Computed values

NaCaNi₄In₄ (space group P1̄)
functional: PET-OMat-S (machine-learned potential)
bulk modulus: 58 GPa

Cr₃Al (space group Pm3̄n), substitutional tin on the aluminum site (Sn_Al), substituted fraction x = 1/8
functional: r2SCAN+rVV10
density of states within about 0.4 eV of the Fermi level: 0.674 states/eV per atom